{"formula": "Sc2InAl3Cd3O12", "sg": "Cm", "xc": "GGA-PBEsol", "me* [m_0]": 0.36}
{"formula": "Li₆AsPO₈", "sg": "P23, no. 195", "xc": "vdW-DF", "me* [m_0]": 0.70}
{"formula": "rubidium nickel fluoride", "sg": "Pm3̄m, no. 221", "xc": "GGA-PBEsol", "me* [m_0]": 2.24}
{"formula": "LiPF6", "sg": "R-3", "xc": "GGA-PBEsol", "me* [m_0]": 0.82}